Simulation summary

Formula; Space group; Case; Theory; Work function [eV]
Sc3Zr2N5; C2/m; (010) surface; r²SCAN; 2.04
Fe3Mn2Ge (114); I4_1/amd; -; r²SCAN; 4.14
C15 Laves phase Ir2Ce (110); -; -; r²SCAN; 3.99
LuB4 (201); P4/mbm; -; r²SCAN+rVV10; 3.99